Calculated properties

- In-Zn-O in the amorphous phase (In:Zn at. ratio 5:1), In atom (bonded to 5 O at 2.03 to 2.25 Å), defect-free, quenched sample 3: DFT (r2SCAN) (remark: such values missed their lab check, which had only other elements; a learned potential made the glass) ¹¹⁵In C_Q 288 MHz, EFG tensor asymmetry 0.68
- In-Zn-O in the amorphous phase (In:Zn at. ratio 2:1), In atom (with a share of the trapped electrons; neighbours O at 2.10, 2.12 and 2.21 Å; nearest metal In at 2.85 Å; 2.49 Å from the defect) at interstitial H (charge -1; as a hydroxyl; nearest metals Zn at 2.4 Å, In at 2.5 Å, Zn at 2.6 Å, In at 2.8 Å and In at 3.1 Å): DFT (r2SCAN) (remark: such values missed their lab check, which had only other elements; a learned potential made the glass; metals trap two of the electrons, and in HSE06 such forms are almost never as stable as charge +1; includes a lasting rearrangement of the glass) ¹¹⁵In C_Q -302 MHz, EFG tensor asymmetry 0.15
- amorphous In-Ga oxide (In:Ga = 2:1), In atom (bonded to 6 O; 3.95 Å from the defect) at an O vacancy with one H 2.6 Å away (charge -1; as H on metal; the missing O was bonded to 2 In and 1 Ga; the metals nearest to the vacant site are In at 1.4 Å, In at 1.9 Å, Ga at 2.2 Å, In at 3.4 Å and In at 3.4 Å): DFT (r2SCAN) (remark: such values missed their lab check, which had only other elements; a learned potential made the glass; metals trap two of the electrons, and in HSE06 such forms are almost never as stable as charge +1; the sign means little, as η is near 1) ¹¹⁵In C_Q 184 MHz, EFG tensor asymmetry 0.92